Computed values

Q: What does DFT (PBEsol) give for ZrNbAl in P4/nmm?
A: The ΔHf is -0.28 eV/atom.